Computed values

formula, symmetry, case, functional, remark, result
CrB-type HfAl, -, -, GGA-PBE, -, DOS near E_F (about ±0.2 eV) 0.561 states/eV per atom; mean magnitude of the group velocity on the Fermi surface 4.734 10⁵ m/s
CaZn5, P6/mmm, on the lattice of CaPt5, DFT-LDA, -, DOS near E_F (about ±0.2 eV) 0.381 states/eV per atom
Heusler LiAg2Sn, -, -, RPBE, -, DOS near E_F (about ±0.2 eV) 0.246 states/eV per atom; mean magnitude of the group velocity on the Fermi surface 11.35 10⁵ m/s
rock salt silver fluoride, -, -, GGA-PBEsol, doubtful, DOS near E_F (about ±0.2 eV) 0.224 states/eV per atom
orthorhombic CSi7, "Amm2, No. 38", -, GGA-PBE, -, DOS near E_F (about ±0.2 eV) 0.092 states/eV per atom
tetragonal CaMnFeP2, "I-4m2, No. 119", -1% biaxial strain in the (001) plane, GGA-PBEsol, -, DOS near E_F (about ±0.2 eV) 0.872 states/eV per atom; strain energy per atom 2.530 meV atom⁻¹; mean in-plane stress (negative in compression) -2.838 GPa
RuIr, P-6m2, "-3.6% biaxial strain in the (0001) plane, other dimensions held", GGA-PBEsol, -, DOS near E_F (about ±0.2 eV) 0.871 states/eV per atom; mean magnitude of the group velocity on the Fermi surface 5.789 10⁵ m/s; strain energy per atom 109.0 meV atom⁻¹; mean in-plane stress (negative in compression) -39.77 GPa
orthorhombic ZrTiNbN3, "Imm2, No. 44", -, rSCAN, -, DOS near E_F (about ±0.2 eV) 0.390 states/eV per atom
monoclinic Nb3PtSi4, "Pm, No. 6", -, GGA-PBEsol, -, DOS near E_F (about ±0.2 eV) 0.483 states/eV per atom
rhombohedral LaTaO2S2, "R-3m, No. 166", -, DFT-LDA, doubtful, DOS near E_F (about ±0.2 eV) 0.055 states/eV per atom
rhombohedral Pb2NBr, "R-3m, No. 166", -, DFT-LDA, -, DOS near E_F (about ±0.2 eV) 0.152 states/eV per atom; mean magnitude of the group velocity on the Fermi surface 5.021 10⁵ m/s
rhombohedral NbMo, "R-3m, No. 166", -, SCAN, -, DOS near E_F (about ±0.2 eV) 0.835 states/eV per atom
trigonal Ag2Pb3, "P-3m1, No. 164", -, r²SCAN, -, DOS near E_F (about ±0.2 eV) 0.437 states/eV per atom
orthorhombic CdAgCu, "Imma, No. 74", +2% biaxial strain in the (010) plane, GGA-PBEsol, -, DOS near E_F (about ±0.2 eV) 0.354 states/eV per atom; strain energy per atom 4.088 meV atom⁻¹; mean in-plane stress (negative in compression) 2.024 GPa
hexagonal IrPtGa6, "P-6m2, No. 187", at 4 GPa, DFT-LDA, -, DOS near E_F (about ±0.2 eV) 0.351 states/eV per atom
rhombohedral Hf2Nb2MoC5, "R-3m, No. 166", -, GGA-PBE, -, DOS near E_F (about ±0.2 eV) 0.326 states/eV per atom
tetragonal LiCoO2 (lithium cobalt oxide), "P4/mmm, No. 123", -, LDA+U, -, DOS near E_F (about ±0.2 eV) 0.286 states/eV per atom; mean magnitude of the group velocity on the Fermi surface 3.825 10⁵ m/s; spin polarization near the Fermi level -17.93 %; max. atomic spin moment m_s 2.825 μ_B
bcc indium, -, -, GGA-PBE, -, DOS near E_F (about ±0.2 eV) 0.476 states/eV per atom; mean magnitude of the group velocity on the Fermi surface 14.48 10⁵ m/s
orthorhombic Cu2PbSiO4, "Pmmm, No. 47", -, PBE+D3, -, DOS near E_F (about ±0.2 eV) 0.214 states/eV per atom
hexagonal InBi (indium bismuthide), "P63/mmc, No. 194", -, GGA-PBEsol, -, DOS near E_F (about ±0.2 eV) 0.586 states/eV per atom; structural energy difference relative to the P4/nmm form 85.77 meV atom⁻¹
monoclinic AlBAs2, "C2/m, No. 12", -, DFT-LDA, -, DOS near E_F (about ±0.2 eV) 0.108 states/eV per atom
trigonal ScTaSe2Te2, "P3m1, No. 156", -1% uniaxial strain along [11-20], PBE+D3(BJ), "doubtful: the k-mesh, or the interpolation on it, may be too coarse", DOS near E_F (about ±0.2 eV) 0.644 states/eV per atom
HfTiSi4, Amm2, "-1.5% biaxial strain in the (010) plane, other dimensions held", GGA-PBE, -, DOS near E_F (about ±0.2 eV) 0.235 states/eV per atom; mean in-plane stress (negative in compression) -4.854 GPa
hexagonal Ba2CuTe3, "P-6, No. 174", -, DFT-LDA, -, DOS near E_F (about ±0.2 eV) 0.950 states/eV per atom